Computed values

When a (110) slab of TiNi2Sn (space group Fm-3m, no. 225) (slab thickness = 6.4 Å) is calculated with HSE12s+SOC, the vacuum work function is 4.34 eV.
When a neutral missing Cd atom in CdHg2ZnTe4 (space group P1, no. 1) (32-site supercell, all Δμ = 0 relative to the elemental phases) is calculated with HSE06 hybrid DFT (remark: doubtful: it includes the strain energy of another functional's geometry), the formation enthalpy is 3.01 eV.
We ran HSE06 hybrid DFT on PdAg2GaF6 (space group P-1, no. 2) and found that its density of states within about 0.2 eV of the Fermi energy is 0.367 states/eV per atom.
When a freestanding sheet of MoSSe is calculated with HSE06 hybrid DFT (remark: doubtful), the ionisation energy is 6.48 eV.
When a slab cut parallel to the (001) plane of Mg2Pd4Sn3 (approximately 9 Å in thickness, {0001}-oriented in the parent hexagonal frame, lead in place of the outermost tin) is calculated with r2SCAN meta-GGA, the density of states within about 0.2 eV of the Fermi energy is 0.366 states/eV per atom.
When Li incorporated on the Cu sublattice in Ba3Au4Cu2 (space group C2/m, no. 12) (substitution level 1/6) is calculated with r2SCAN meta-GGA, the density of states within about 0.4 eV of the Fermi energy is 0.423 states/eV per atom.
When a (100) slab of iron(II) sulfate (space group Pmn21, no. 31) (slab thickness = 5.9 Å) is calculated with HSE06 hybrid DFT (remark: not the ground state), the ionisation energy is 7.14 eV.
We ran HSE06 hybrid DFT on P incorporated on the As sublattice (next to 2 Si) in Ba3Si2As4 (space group C2/c, no. 15) (substitution level 1/16) and found that its computed largest energy gap near the Fermi level is 1.355 eV and its computed E_LUMO − E_HOMO is 1.355 eV.
We ran HSE06 hybrid DFT on a (11-20) slab of AuCu (space group R-3m, no. 166) (slab thickness = 12.7 Å) (remark: doubtful: it includes the strain energy of another functional's geometry) and found that its surface energy γ is 1.13 J/m^2.
When the (10-10) surface of ScPd6Sn2 (space group P-62m) (12.9 Å film) is calculated with GGA-PBEsol, the density of states within about 0.2 eV of the Fermi energy is 0.396 states/eV per atom.
We ran HSE06 hybrid DFT on N incorporated on the O sublattice (site 1 of 2) in ScGe2TaO8 (space group I-4m2, no. 119) (substitution level 1/32) and found that its substitution energy is 4.98 eV.
We ran HISS on the (010) surface of MgHg4Te5 (space group R3m) (9.2 Å film) and found that its ionisation energy is 5.74 eV.
When Zr4Mo4Si3Ge (space group Pm, no. 6) is calculated with GGA-PBEsol, the V/N is 16.6 A^3/atom.
When a (001) slab of MgLaSn (space group I4/mmm, no. 139) (slab thickness = 8.2 Å) is calculated with r2SCAN meta-GGA, the mean nearest-neighbor separation is 3.192 angstrom, the vertical distance between the film's topmost and bottommost nuclei is 5.302 angstrom and the shortest nearest-neighbor distance is 3.150 angstrom.
We ran HSE06 hybrid DFT on Se substituting for Br in InSb2O4Br (space group P4/mmm) (1 in 4) (remark: doubtful: it includes the strain energy of another functional's geometry) and found that its substitution energy is 2.23 eV.
We ran r2SCAN meta-GGA on a (001) slab of Sc2Zr2N3 (space group C2/m, no. 12) (slab thickness = 16.3 Å) and found that its mean nearest-neighbor separation is 2.177 angstrom, its vertical distance between the film's topmost and bottommost nuclei is 14.69 angstrom and its shortest nearest-neighbor distance is 2.079 angstrom.